zirconium at the (10-12)[1-210] symmetric tilt grain boundary in hcp ruthenium, A = 0.69 nm² per solute by r²SCAN (remark: not checked against measurements) → free-surface segregation energy, ΔE_seg^FS, relative to substitutional solute in bulk Ru, with the solute where cleavage leaves it (negative = segregation favored) -1.23 eV
amorphous In-Ga-Zn oxide (In:Ga:Zn = 2:1:3), O atom (bonded to 1 Ga and 2 Zn; to 1 Ga and 3 Zn without the defect; 1.47 Å from the defect) at interstitial H (charge +1; as a hydroxyl; nearest metals Zn at 2.3 Å, Zn at 2.3 Å, Zn at 2.7 Å, Zn at 2.7 Å and Ga at 2.8 Å) by LAK on r2SCAN geometries (remark: such values missed their lab check; a learned potential made the glass) → oxygen-17 quadrupolar coupling C_Q 4.19 MHz
CH3 adlayer on the Mo(110) surface, simulation cell of 1.12 nm² in the surface plane by rev-vdW-DF2 → Φ at 7.1 adsorbates per nm² 3.70 eV, Bader net charge per adsorbed species (mean) at 7.1/nm² -0.49 e, Φ at 8.9 adsorbates per nm² 3.81 eV, Bader net charge per adsorbed species (mean) at 8.9/nm² -0.47 e, Φ at 9.8 adsorbates per nm² 3.77 eV, Bader net charge per adsorbed species (mean) at 9.8/nm² -0.47 e
amorphous phase of In-Ga-Zn-O with 5:1:3 cation stoichiometry, O atom (bonded to 3 In; 2.77 Å from the defect) at an O vacancy holding two H (charge +2; as one H on metal and a hydroxyl; the missing O was bonded to 3 In and 1 Zn; nearest metals In at 2.0 Å, In at 2.5 Å, In at 2.6 Å, Zn at 2.6 Å and In at 3.6 Å) by LAK on r2SCAN geometries (remark: such values missed their lab check; a learned potential made the glass) → oxygen-17 quadrupolar coupling C_Q 5.72 MHz
gaseous SnMe3F, name: fluorotrimethyltin by r2SCAN-D4//ωB97X-D3(BJ) (remark: not checked against measurements; the ion is at best metastable) → anion vertical electron detachment energy (VEDE) 1.52 eV
Si(111):H (1 H per top Si), etch step (*Si)GeF3 → *SiF + GeF2(g) (GeF2 leaving), periodic slab with a lateral area of 1.15 nm² by r2SCAN+rVV10 (remark: its k-points omit Γ, so the gap may be too wide) → highest occupied level of the slab relative to the vacuum level before reaction -5.98 eV, slab LUMO energy vs. vacuum before the reaction step -4.55 eV
reaction Al(acac)(CH3)* → Al(CH3)* + acac* on Co(0001), acac: acetylacetonate by rev-vdW-DF2 → Al-O bond length in the transition state (breaking bond) 2.71 angstrom, magnitude of the TS imaginary frequency with the slab atoms held fixed 77 cm⁻¹, total net Bader charge of the adsorbed species in the TS geometry -0.19 e, zero-point energy contribution to the forward activation barrier -0.04 eV
thermal ALD of IrAl on Al/Ir-terminated IrAl(110) from IrCp(CO)2, then AlH(CH3)2, doses: 10 Pa for 2 s then 100 Pa for 10 s, with 5 s purges by a mean-field microkinetic model on optB88-vdW//rev-vdW-DF2 (worse than guessing on published processes) (remark: this model missed its lab check; the model has no sink for the precursor's carbon, so any that stays limits growth; the cycles deposit an excess of the co-reactant's metal, with solid C favoured; the co-reactant alone keeps depositing its own metal) → net Al growth per cycle at 400 °C 89 atoms/nm², net Ir growth per cycle at 400 °C 0.00 atoms/nm²
Rh_6/ZrN(100) (clean surface), lowest total energy among the structures sampled, no cluster-surface reaction by r2SCAN+rVV10 (remark: this method missed its lab check) → binding energy per atom relative to isolated adatoms (positive = bound) 0.51 eV, detachment energy of one atom to an isolated adatom 0.36 eV, formation energy per metal atom (reference: bulk metal) 0.72 eV, energy released per atom on forming the adsorbed cluster from free gas-phase atoms (positive if exothermic) 5.07 eV, fragmentation energy, N → 4 + 2 atoms, both fragments adsorbed 0.91 eV, fragmentation energy, N → 3 + 3 atoms, both fragments adsorbed 0.94 eV
the gas-phase dissociation AlH(PH3) → Al(PH3) + H by CCSD(T)//ωB97X-D3(BJ) (remark: not checked against measurements) → dissociation energy at 0 K 3.01 eV
HfO2 with the monoclinic P21/c structure and dual cation substitution by Sc (3.12%) and Nb (3.12%), zero external stress, random alloy modelled by one Hf30ScNbO64 SQS by GGA-PBEsol (remark: not checked against measurements) → shortest cell edge in the pseudocubic setting 5.092 angstrom, intermediate pseudocubic lattice constant 5.170 angstrom, largest pseudocubic lattice parameter 5.267 angstrom
first intermediate in the aqueous cleavage of the Si-O bond of Si(OSiH3)2(OCH3)-OSiH3 (a cluster model of SiO2) by water (helped by H3PO4), 3 further explicit waters, etchant at 1 mol/L, associative path; at this point: adduct by B3LYP-D4/C-PCM → Si–O distance to the leaving group 1.724 angstrom
single N-for-O substitution in a low-density model of amorphous InGaZnO4 at 5.24 g/cm³, O site originally coordinated by Ga (1.83 Å), Zn (1.98 Å) and In (2.05 Å) by HSE06 (relaxed in HSE06) (remark: a learned potential made the glass; not checked against measurements, and a related check on crystals missed; one site in one model) → (+/0) donor level below the conduction band 1.95 eV, (0/-) acceptor level below the conduction band 0.99 eV, (+/-) transition level above the valence band 1.03 eV, (+/0) donor level above the valence band 0.54 eV, (0/-) acceptor level above the valence band 1.51 eV
Si3N4 on the polar faces of Al0.25Ga0.75N, N atom (bonded to 3 Si at 1.68 to 1.82 Å; 2.8 Å from the defect's centre; 5.1 Å into the amorphous Si3N4 from the interface at the metal face (0001) of Al0.25Ga0.75N) at an N dangling bond (backed by two Si) (charge -1; 3.2 Å into the amorphous Si3N4 from the interface at the metal face (0001) of Al0.25Ga0.75N) in a stack by PBEsol ΔSCF on HSE06 geometries (remark: atoms' shifts narrowly missed their lab check; one small model of the interface; the defect has rebonded away from its first site) → N 1s chemical shift relative to the same atom in the absence of the defect -0.29 eV, contribution of initial-state effects to the nitrogen 1s XPS shift compared with the same atom without the defect -0.33 eV, ΔEB^final(N 1s), screening term only, vs. the same atom without the defect 0.04 eV
intermediate in the aqueous oxidation of the Ge-Ge bond of GeH(GeH3)F-GeH3 (a cluster model of germanium) by H2O2, 3 further explicit waters, etchant at 1 mol/L, multistep oxidation; at this point: adduct by B3LYP-D4/C-PCM → r(Ge–Ge_leaving) 2.444 angstrom, new Ge–O bond length 2.032 angstrom, new bond–leaving group bond angle 95 deg
gaseous HfCp2(OH)⁺, cation of: bis(cyclopentadienyl)(hydroxo)hafnium by ωB97M-V//ωB97X-D3(BJ) → 2S+1 (ground state) 1
clean monoclinic WO3(001), ordered monolayer of the sulfonic acid C10H5F17O3S (R-SO3H → RSO3* + H*, R = 1H,1H,2H,2H-perfluorodecyl, H* on a surface anion), areal density 3.69 nm⁻², 2-molecule supercell by rev-vdW-DF2 (remark: protons moved, so the layer isn't quite the equation's product) → number of gauche dihedrals in the tail chains 0 per cell, average number of molecule–surface bonds 1 per molecule, mean molecule–substrate oxygen–tungsten bond distance 2.21 angstrom
Si(001)-(2×1):H surface, apart from the reacting sites, reaction SiHCl3(g) → SiHCl2* + Cl* (dissociative adsorption) at neighbouring atoms of two dimers in one row (bare Ge and bare Ge), 2.36 nm² slab cell by r2SCAN+rVV10 (remark: not checked against measurements) → ΔE_ads before reaction (negative if bound) -0.40 eV, E(product) − E(separated reactants) -1.92 eV
indium phosphide (#216), As_P at the ISF on the (111) plane, in the q = 0 charge state by r2SCAN (VASP) → V_rel (far from the fault) 4.6 Å3
α-quartz SiO2 (P3221), C on Si's site next to interstitial Li, charge -1, C1 symmetry, local vibrational mode: the 2nd highest of 3, an asymmetric O-C-O stretch, in a phonon gap by r²SCAN (remark: its lab check passed, but had no case like this) → harmonic isotopic shift Δν relative to ¹²C on ¹³C labeling of the defect's C atom -18.5 cm⁻¹
gas-phase fragmentation of the NbCl2⁻ anion to NbCl⁻ and atomic chlorine by ωB97M-V//ωB97X-D3(BJ) (remark: not checked against measurements; a ground state's spin is unsure) → energy of dissociation at 0 K 5.46 eV
Al (Fm-3m), Si on Al's site at the top of the slip by 1/6[11-2] on (111) by PBEsol on r2SCAN geometries (remark: not checked against measurements) → segregation energy at the site closest to the fault plane (negative = bound) -0.066 eV
O-deficient site (V_O) with added H close to the a-Al2O3/a-InGa3Zn2O8 interface, a-InGa3Zn2O8 side of interface 1, d = 2.6 Å by HISS (remark: one site in one model; includes a wider rearrangement of the stack; a lower structure may be missing; the passivant doesn't stay bonded at the defect; not checked against measurements) → energy released on binding a free H atom, with the defect in charge state +2 both before and after 1.75 eV, H binding energy with EF at the valence band edge of a-InGa3Zn2O8 (free-atom reference, positive = bound) 5.91 eV, binding energy with respect to atomic H (positive = exothermic binding) at EF = EV + Eg/2 of amorphous InGa3Zn2O8 4.01 eV
corundum-type gallium oxide, point defect C_Ga, defect charge +1, C in a relaxed off-site position, scattering by free carriers excluded, 1e20 defects per cm³ by PBEsol (partly with r2SCAN force constants) + T-matrix and Boltzmann transport (remark: the same calculation in r2SCAN missed its lab check on dopants that give free carriers; the defect's scattering is probably a little low) → κ_lat perpendicular to c at 300 K 12.1 W/m·K, lattice thermal conductivity along the c axis at 300 K 12.6 W/m·K